Computed values

Calculations on CrV₃ (Fm3̄m) with DFT-HSE06 yield a calculated bandgap energy of 0.00 eV.